According to r2SCAN, LaAcO2Te (I4mm) has an E_f of -3.29 eV/atom.
According to r²SCAN+U, ScGa2MoO6 (No. 15) has a convex hull distance ΔE_hull of 13 meV per atom and a mass density of 5.27 g/cc.
According to r²SCAN+U+rVV10, KLiFeBr4 (No. 82) has a nearest-neighbour bond length d(Fe–Br) of 2.48 Å, a nearest-neighbour bond length d(Li–Br) of 2.49 Å and a nearest-neighbour bond length d(K–Br) of 3.21 Å.
According to r2SCAN, Y5CS5 (No. 12) (remark: metallic, and in good metals electrons carry most of the heat) has a Pugh's ratio B/G of 1.52, a longitudinal sound velocity of 6.17 km s⁻¹, a shear-wave speed cs of 3.66 km s⁻¹, an average acoustic velocity of 4.05 km s⁻¹, a TD of 429 K and a κ_min of 0.95 W/m·K.
At the r2SCAN level, CeIrH3 (No. 63) shows a volume of 11.2 A^3/atom.
According to r²SCAN + spin-orbit coupling, Nb2VS4 (No. 12) has a magnetic anisotropy constant K of 0.064 MJ/m³ and a MCA energy of 0.049 meV per magnetic atom.
According to r2SCAN, SrMg2Ga2N4 (No. 8) has a dE_g/dP of 47.2 meV/GPa, a calculated derivative of the band gap with respect to ln V of -6.10 eV, a calculated volume deformation potential of the minimum direct band gap of -6.10 eV and a bulk modulus (K) of 129 GPa.
At the r2SCAN level, Ca8AuP5 (No. 82) shows a shear modulus of 30.2 GPa, an E-modulus of 75.2 GPa, a Poisson ratio (ν) of 0.25, a mass density of 3.31 g/cc, a bulk modulus (K) of 49.3 GPa and an A^U of 0.50.
According to HSE06, KAg3TiS4 (No. 215) has a calculated minimum vertical gap between the valence and conduction bands of 3.02 eV and a calculated E_gap with SO coupling of 2.43 eV.
According to r2SCAN, Gd2CCl (R-3m) has a DOS at the Fermi level of 0.24 per eV per atom.
At the r²SCAN+rVV10 level, C14H16N2O2 (C2/c) shows an average QTAIM charge of C of 0.17 e, an average QTAIM charge of H of 0.15 e, an average QTAIM charge of O of -1.16 e and an average QTAIM charge of N of -1.20 e.
At the r2SCAN level, BaPt2Zn5 (Immm) shows an intraband plasma frequency of 4.65 eV, an rms Fermi velocity ⟨v_F²⟩^(1/2) of 6.15 ×10⁵ m/s, an interconnect figure of merit ρλ of 15.9 ×10⁻¹⁶ Ω m², a minimum plasma frequency of 3.62 eV, a maximum plasma frequency of 5.41 eV and a best-axis ρλ of 12.8 ×10⁻¹⁶ Ω m².